Calculated properties

Task: estimate the LAK on r²SCAN geometries result for an O atom (bonded to 3 In and 1 Ga; 3.11 Å from the defect) at interstitial H (charge +1; as a hydroxyl; nearest metals In at 2.4 Å, In at 2.6 Å, Ga at 2.9 Å, In at 3.0 Å and Ga at 3.1 Å) in amorphous InGaZnO4 (remark: such values missed their lab check; a learned potential made the glass).
Answer: ¹⁷O C_Q 1.80 MHz